When a neutral H interstitial in L12 CoNi3 in Pm-3m (32-atom cell) is calculated with r2SCAN, the density of states within about 0.4 eV of the Fermi level is 1.227 states/eV per atom, the spin polarisation near the Fermi level is -79.10 %, the net spin moment of the cell is 32.4 μB and the largest spin moment on one atom is 1.998 μB.
We ran optB88-vdW on Pb replacing Al (next to 4 Al, 5 Ta and 3 Ti) in TiTaAl₂ in No. 12 (1/18 substitution) and found that its density of states within about 0.4 eV of the Fermi level is 0.568 states/eV per atom.
We ran optB88-vdW on As replacing Sb in aurostibite (gold diantimonide) (1/16 substitution) and found that its density of states within about 0.4 eV of the Fermi level is 0.424 states/eV per atom.
When C replacing N (site 2 of 2) in TaNbN in No. 157 (1/9 substitution) is calculated with LDA, the density of states within about 0.4 eV of the Fermi level is 0.380 states/eV per atom.
When molybdenum monoarsenide (MoAs) in No. 194 is calculated with SCAN, the density of states within about 0.4 eV of the Fermi level is 0.419 states/eV per atom.
When KBi₂ in No. 141 (biaxially strained by +3.6% in the (001) plane) is calculated with PBEsol, the density of states within about 0.4 eV of the Fermi level is 0.474 states/eV per atom.
We ran PBE on Pd4SeS7 in R3 and found that its density of states within about 0.4 eV of the Fermi level is 0.567 states/eV per atom.
We ran GFN1-xTB (tight binding) on N substituting for C (site 1 of 4) in GeSi4C4Sn in P3m1 (1 in 12) and found that its density of states within about 0.4 eV of the Fermi level is 0.122 states/eV per atom.